Computed values

Compound  Method  Minimum bond length from adsorbed-species titanium to surface silicon [Å]  Shortest Ti_ads–Ti_surf distance [Å]  Minimum bond length from adsorbed-species carbon to surface silicon [Å]  Minimum bond length from adsorbed-species nitrogen to surface silicon [Å]  Longest intra-adsorbate Ti-N bond length [Å]  Longest intra-adsorbate C-N bond length [Å]
Ti(CH3NCH2)(N(CH3)2) adsorbed on Si-terminated C49-TiSi2(021) (axes a < c < b)  rev-vdW-DF2  2.56  2.86  1.94  1.87  2.15  1.48